Formula & Space group & Functional & Formation energy [eV/atom] \\
\hline
Al$_{4}$NiAgRu$_{2}$ & #99 & optB88-vdW & -0.53 \\